Simulation summary

Compound  Symmetry  Case  Theory  Remark  Log10 of the equilibrium pairing constant (the pairs' concentration over the product of the lone atoms', all per host atom, in dilute solution at 100 °C)  Log10 of the equilibrium pairing constant (the pairs' concentration over the product of the lone atoms', all per host atom, in dilute solution at 400 °C)
cubic Al  Fm-3m  pair of off-center substitutional F atoms on Al sites, supercell with 108 lattice sites  DFT-r2SCAN  not checked against measurements; may include binding to the vacancy beside F; the two sharing one site, which wasn't tried, may be lower; the interaction reaches far, so further shells and periodic images may matter; only an order of magnitude, with no vibrational entropy  14.0  7.3
cubic Cu  Fm-3m  F_Cu + H_i defect complex, supercell with 108 lattice sites  RPBE on rescaled r²SCAN geometries  not checked against measurements; only an order of magnitude, with no vibrational entropy  2.6  1.3
cubic Ta  Im-3m  H-N interstitial pair, supercell with 108 lattice sites  RPBE on rescaled r²SCAN geometries  not checked against measurements; only an order of magnitude, with no vibrational entropy  1.1  0.9
tetragonal CuAl<sub>2</sub>  I4/mcm  N-O interstitial pair, θ phase, 96-atom host supercell  RPBE on rescaled r²SCAN geometries  not checked against measurements; only an order of magnitude, with no vibrational entropy  3.4  2.2